Calculated properties

[rev-vdW-DF2//r²SCAN+rVV10] non-crystalline HfO2 with 6.7 surface OH groups per square nanometer, reaction O-H* + HfCpCl3 → O-Hf(C5H5)Cl2* + HCl (HfCpCl3 = trichloro(cyclopentadienyl)hafnium) at a full inhibitor layer of acetylacetone (enol) (bound by Hacac + OH* → C5H7O2* + H2O; 3.3 per nm²), lateral cell area: 1.19 nm² (remark: not checked against measurements; a surface atom is drawn up, over an unknown barrier; one patch of a glass that a learned potential made): energy of the separated products relative to the separated reactants = 1.50 eV